First-principles data

Q: What does ωB97M-V//ωB97X-D3(BJ) give for the gas-phase dissociation Zn(NCO)2⁺ → Zn(NCO) + NCO⁺ (remark: not checked against measurements)?
A: The 0 K dissociation energy is 5.23 eV.

Q: What does ωB97M-V//ωB97X-D3(BJ) give for loss of NCO⁺ from gaseous VCl$_{3}$(NCO)⁺ to leave neutral VCl$_{3}$ (remark: not checked against measurements)?
A: The 0 K dissociation energy is 5.39 eV.

Task: estimate the ωB97M-V//ωB97X-D3(BJ) result for the gas-phase dissociation Zr(OiPr)3⁺ → Zr(OiPr)2⁺ + OiPr (remark: not checked against measurements).
Answer: 0 K dissociation energy 5.16 eV

Q: What does ωB97M-V//ωB97X-D3(BJ) give for the gas-phase dissociation Fe(PF3)⁺ → Fe⁺ + PF3 (remark: not checked against measurements; a ground state's spin is unsure)?
A: The 0 K dissociation energy is 1.55 eV.

Task: estimate the ωB97M-V//ωB97X-D3(BJ) result for the gas-phase dissociation MoBr3⁻ → MoBr2 + Br⁻ (remark: not checked against measurements).
Answer: 0 K dissociation energy 2.74 eV

Task: estimate the ωB97M-V//ωB97X-D3(BJ) result for gas-phase elimination of an atomic oxygen anion from OsO$_{2}$Cl⁻ to leave OsOCl (remark: not checked against measurements; includes a large, rough spin-orbit shift).
Answer: 0 K dissociation energy 7.15 eV

Q: What does ωB97M-V//ωB97X-D3(BJ) give for the gas-phase dissociation PHBr⁺ → PH + Br⁺ (remark: not checked against measurements)?
A: The 0 K dissociation energy is 5.61 eV.

Task: estimate the ωB97M-V//ωB97X-D3(BJ) result for the gas-phase dissociation GaHMe2⁻ → GaMe2⁻ + H (remark: not checked against measurements; the ion is at best metastable).
Answer: 0 K dissociation energy 2.34 eV

Task: estimate the ωB97M-V//ωB97X-D3(BJ) result for MoO$_{2}$(NH$_{2}$)$_{2}$⁻(g) → MoO(NH$_{2}$)$_{2}$⁻(g) + O(g) (remark: not checked against measurements).
Answer: 0 K dissociation energy 6.72 eV

Q: What does ωB97M-V//ωB97X-D3(BJ) give for the gas-phase dissociation Ru(MeCp)(dmpd)⁻ (rearranged) → Ru(dmpd) + MeCp⁻ (dmpd: 2,4-dimethylpentadienyl) (remark: not checked against measurements; the ion is at best metastable)?
A: The 0 K dissociation energy is 3.18 eV.

Task: estimate the ωB97M-V//ωB97X-D3(BJ) result for the reaction ZrCl$_{4}$⁺(g) → ZrCl$_{3}$(g) + Cl⁺(g) (remark: not checked against measurements).
Answer: 0 K dissociation energy 6.54 eV

Q: What does ωB97M-V//ωB97X-D3(BJ) give for the gas-phase dissociation BMe(OH)⁺ → BMe⁺ + OH (remark: not checked against measurements)?
A: The 0 K dissociation energy is 7.83 eV.

Task: estimate the ωB97M-V//ωB97X-D3(BJ) result for the gas-phase dissociation Zn(dmae)⁺ → Zn + dmae⁺ (rearranged) (dmae: 2-dimethylaminoethoxo) (remark: not checked against measurements; the ion is at best metastable).
Answer: 0 K dissociation energy -0.10 eV

Q: What does ωB97M-V//ωB97X-D3(BJ) give for SiF(NH$_{2}$)⁻(g) → Si(NH$_{2}$)⁻(g) + F(g) (remark: not checked against measurements; a ground state's spin is unsure; the ion is at best metastable)?
A: The 0 K dissociation energy is 6.06 eV.

Q: What does ωB97M-V//ωB97X-D3(BJ) give for the gas-phase dissociation Mo(MeCp)(CO)⁺ → Mo(CO)⁺ + MeCp (remark: not checked against measurements)?
A: The 0 K dissociation energy is 4.01 eV.

Task: estimate the ωB97M-V//ωB97X-D3(BJ) result for GeBrI$_{2}$⁻(g) → GeBrI⁻(g) + I(g) (remark: not checked against measurements).
Answer: 0 K dissociation energy 2.93 eV

Task: estimate the ωB97M-V//ωB97X-D3(BJ) result for bond cleavage in isolated Ga(GeH$_{3}$)Cl$_{2}$⁻ giving GaCl$_{2}$ + GeH$_{3}$⁻ (remark: not checked against measurements).
Answer: 0 K dissociation energy 2.69 eV

Task: estimate the ωB97M-V//ωB97X-D3(BJ) result for [Bi(SH)]⁺ → [SH]⁺ + Bi (gas phase) (remark: not checked against measurements).
Answer: 0 K dissociation energy 4.92 eV

Q: What does ωB97M-V//ωB97X-D3(BJ) give for the gas-phase fragmentation [Ni(CO)(PF$_{3}$)]⁺ → [Ni(PF$_{3}$)]⁺ + CO (remark: not checked against measurements; far from the other functionals; the double hybrid and the other functionals disagree)?
A: The 0 K dissociation energy is 1.50 eV.

Task: estimate the ωB97M-V//ωB97X-D3(BJ) result for the gas-phase dissociation HCOF⁺ → HCO + F⁺ (remark: not checked against measurements).
Answer: 0 K dissociation energy 10.39 eV

Q: What does ωB97M-V//ωB97X-D3(BJ) give for the unimolecular decomposition of the free TaF$_{4}$(NH$_{2}$) cation to F + TaF$_{3}$(NH$_{2}$)⁺ (remark: not checked against measurements)?
A: The 0 K dissociation energy is 3.00 eV.

Task: estimate the ωB97M-V//ωB97X-D3(BJ) result for the gas-phase dissociation SMe⁺ → CH3⁺ + S (parent molecule: methanethiyl radical) (remark: not checked against measurements).
Answer: 0 K dissociation energy 3.72 eV

Q: What does ωB97M-V//ωB97X-D3(BJ) give for gas-phase elimination of an atomic fluorine anion from InFI$_{2}$⁻ to leave InI$_{2}$ (remark: not checked against measurements)?
A: The 0 K dissociation energy is 3.55 eV.

Q: What does ωB97M-V//ωB97X-D3(BJ) give for the reaction ZrHF$_{2}$⁺(g) → ZrF$_{2}$(g) + H⁺(g) (remark: not checked against measurements; a ground state's spin is unsure)?
A: The 0 K dissociation energy is 9.03 eV.

Task: estimate the ωB97M-V//ωB97X-D3(BJ) result for gas-phase elimination of an atomic hydrogen anion from CH$_{2}$SiH$_{3}$⁻ to leave SiH$_{3}$CH (parent molecule: silylmethyl radical) (remark: not checked against measurements).
Answer: 0 K dissociation energy 4.64 eV

Task: estimate the ωB97M-V//ωB97X-D3(BJ) result for the gas-phase dissociation NiCpH⁻ → NiH⁻ + Cp (remark: not checked against measurements; the double hybrid and the other functionals disagree; a ground state's spin is unsure).
Answer: 0 K dissociation energy 3.65 eV

Q: What does ωB97M-V//ωB97X-D3(BJ) give for the gas-phase dissociation AsOCl⁻ → AsO + Cl⁻ (remark: not checked against measurements)?
A: The 0 K dissociation energy is 1.56 eV.

Q: What does ωB97M-V//ωB97X-D3(BJ) give for the gas-phase dissociation ZrF3(NMe2)⁻ → ZrF2(NMe2)⁻ + F (remark: not checked against measurements)?
A: The 0 K dissociation energy is 6.33 eV.

Q: What does ωB97M-V//ωB97X-D3(BJ) give for the unimolecular decomposition of the free BFI cation to F + BI⁺ (remark: not checked against measurements)?
A: The 0 K dissociation energy is 7.57 eV.

Task: estimate the ωB97M-V//ωB97X-D3(BJ) result for the gas-phase dissociation SiMe(OMe)2⁺ → Si(OMe)2⁺ + CH3 (remark: not checked against measurements).
Answer: 0 K dissociation energy 4.36 eV

Q: What does ωB97M-V//ωB97X-D3(BJ) give for the gas-phase dissociation BCl2(OSiMe3)⁻ → BCl(OSiMe3)⁻ (as loosely held pieces) + Cl (remark: not checked against measurements; the ion is at best metastable; a dipole-bound anion wouldn't show in this basis)?
A: The 0 K dissociation energy is 3.57 eV.

Q: What does ωB97M-V//ωB97X-D3(BJ) give for the gas-phase dissociation MoCl4(NEtMe)⁻ → MoCl4 + NEtMe⁻ (remark: not checked against measurements)?
A: The 0 K dissociation energy is 4.83 eV.